Computed values

Q: What does DFT-r2SCAN give for VN in P63/mmc (at 9 GPa) (remark: doubtful: it includes the strain energy of another functional's geometry)?
A: The relative enthalpy (rocksalt structure taken as zero) is -79.87 meV/atom.

Task: estimate the DFT-PBE result for germanium(II) selenide (GeSe) in P63mc (external pressure of 2 GPa).
Answer: relative enthalpy (rocksalt structure taken as zero) 164.0 meV/atom

Task: estimate the DFT-r2SCAN result for tantalum(IV) carbide (TaC) in P63/mmc (external pressure of 3 GPa) (remark: doubtful: it includes the strain energy of another functional's geometry).
Answer: relative enthalpy (rocksalt structure taken as zero) 169.9 meV/atom

Q: What does PBE+D4 give for lithium fluoride (LiF) in Pm-3m (external pressure of 6 GPa)?
A: The relative enthalpy (rocksalt structure taken as zero) is 289.3 meV/atom.